Computed values

[rev-vdW-DF2] MnIr3O8 [R-3m], +2% uniaxial strain along [11-20]: lattice parameter along the a axis = 6.175 Å, length of lattice vector c = 12.65 Å, ρ = 8.949 g/cm^3, ⟨d_NN⟩ = 1.982 Å, shortest Ir–neighbor distance in the first coordination shell = 2.003 Å, maximum distance from Ir to its first-shell neighbors = 2.036 Å